| Compound | Symmetry | Case | Functional | Remark | Surface energy [J/m²] |
|---|---|---|---|---|---|
| V8Ru (1 0 1) | No. 139 | thickness t = 8.4 Å | HISS | doubtful: it includes the strain energy of another functional's geometry | 3.0 |